Sc4Se [No. 64] / TM / E_f -0.51 eV per atom
Ga5In2N5Sb2 [No. 160] / SevenNet-0 (machine-learned potential) (remark: without LO-TO splitting) / top zone-centre optical mode 628 cm^-1
BiNd2O2 [No. 139] / MACE-MPA-0 (machine-learned potential) / mean atomic volume 22.7 A^3/atom
27R-SiC / hybrid DFT (HSE06) / calculated minimum vertical band gap 4.238 eV; vs expt.: SiC (3C, F-43m): smallest direct gap 6.0 eV (298 K)
BiMnO3 [No. 221] / SCAN+rVV10 / N(E) within ~0.2 eV of E_F 0.204 states/eV per atom / degree of spin polarisation around E_F 19.55 % / max. atomic spin moment m_s 3.570 μ_B; vs expt.: BiMnO3 (monoclinic perovskite, C2): ordered moment 3.2 μB (for Mn, 20 K, neutron powder diffraction)
RuNiIr6 [No. 65], -1.2% biaxial strain parallel to (001) / DFT (r2SCAN) / strain energy per atom 9.645 meV per atom / average of the two in-plane principal stresses (tension taken as positive) -9.179 GPa
SnPb3Se2Te2 [No. 123] / MS1 / E_f -0.38 eV per atom
C3H5N3O8 [No. 36] / r²SCAN+D3(BJ) (remark: doubtful) / hole effective mass (harmonic mean over directions) 6.234 m_0
AlFe2Ti [No. 123], -0.75% biaxial strain parallel to (100) / DFT (r2SCAN) / magnetic moment per atom 0.17 Bohr magnetons per atom; vs expt.: unstrained AlFe2Ti (phase not stated): saturation moment per atom 0.0275 μB (4.2 K)
Pd2Co7La3 [No. 166] / DFT (r2SCAN) / N(E) within ~0.4 eV of E_F 0.791 states/eV per atom / degree of spin polarisation around E_F -52.90 % / max. atomic spin moment m_s 1.643 μ_B
SnZrTe4 [No. 36], ε = +2.25% along [010], all other strain components zero / r²SCAN+D3(BJ) / strain energy per atom 1.200 meV per atom / uniaxial stress (tension positive) 0.540 GPa
AlLaSrO4 [No. 107] / GW (G₀W₀@r²SCAN) / calculated minimum vertical band gap 5.216 eV